hybrid DFT (HSE06) gives a regular O atom (as a self-trapping site) near the interface of amorphous Al2O3 on amorphous InGa3Zn2O8 (5.8 Å into the amorphous InGa3Zn2O8 from interface 1, at a site bonded to 1 Ga + 2 In, Fermi level at the VBM of amorphous InGa3Zn2O8) (remark: one site in one model; not checked against measurements) a formation energy referenced to the neutral as-built site, charge state 0 of 0.00 eV. hybrid DFT (HSE06) gives a regular Hf atom (as a self-trapping site) near the interface of HfO2/SiO2 on Si0.75Ge0.25(001) strained to Si (2.8 Å into the amorphous HfO2 from interface 3, the second interface of SiO2 with HfO2, at a site bonded to 5 O, Fermi level at the VBM of Si0.75Ge0.25) (remark: one site in one model; not checked against measurements) a formation energy referenced to the neutral as-built site, charge state 0 of 0.00 eV.